First-principles data

Task: estimate the r2SCAN on r2SCAN+rVV10 geometries result for an N atom (in CH4Cl2HfN; bonded to H, C and Hf; accepting an H bond from O) of the adsorbed product of the step O-HfCl3* + MeNH2 → O-HfCl2(NHMe)* + HCl (earlier: HfCl4 binds at O-H and loses Cl as HCl) on hydroxylated α-cristobalite SiO2(101) (single silanols, 4.9 OH/nm²) (coverage 0.61 per nm²) (remark: the product may have lower forms).
Answer: ground-state partial charge on N from Bader analysis -1.36 e, Bader charge of N with the core hole (hole charge included) -1.23 e and increase in the adsorbate's Bader electron population with the core hole (an overestimate of the charge transfer) 0.17

Task: estimate the r2SCAN result for Si-site Sn in beta-Si3N4 (charge 0).
Answer: 4-atom average of the N net atomic charge (Bader) at 2.0 Å from the defect center -2.09 e, QTAIM charge of a single N atom 3.0 Å away from the defect centre -2.31 e, 3-atom average of the Si net atomic charge (Bader) at 3.0 Å from the defect center 3.09 e, 3-atom average of the Si net atomic charge (Bader) at 3.1 Å from the defect center 3.09 e, 2-atom average of the Si net atomic charge (Bader) at 3.2 Å from the defect center 3.09 e and QTAIM charge of a single N atom 3.3 Å away from the defect centre -2.31 e

Task: estimate the r2SCAN on r2SCAN+rVV10 geometries result for an N atom (bonded to 2 C) of intact adsorbed 1,2,4-triazole on amorphous Al2O3 with 7.2 OH per nm² (coverage 0.90 per nm²) (remark: one small patch, and a learned potential made the glass; the surface is metastable, as it has a lower form).
Answer: ground-state partial charge on N from Bader analysis -1.26 e, Bader charge of N with the core hole (hole charge included) -1.10 e and increase in the adsorbate's Bader electron population with the core hole (an overestimate of the charge transfer) 0.10

Q: What does r2SCAN on r2SCAN+rVV10 geometries give for an N atom (in C10H31N5Ta, which has no bond to the surface; bonded to 2 C and Ta; N-C 1.45 Å, N-Ta 1.99 Å; one of 3 alike) of reacted Ta(NMe2)5 (turned into C10H31N5Ta (with H from the slab, with no bond to the surface)) on (0001) surface of ruthenium with every fcc hollow occupied by one hydrogen atom (coverage 0.99 per nm²) (remark: other products may be lower)?
A: The ground-state partial charge on N from Bader analysis is -1.28 e and the full span of initial-state N 1s XPS shifts within the set of like atoms (highest − lowest) is 0.27 eV.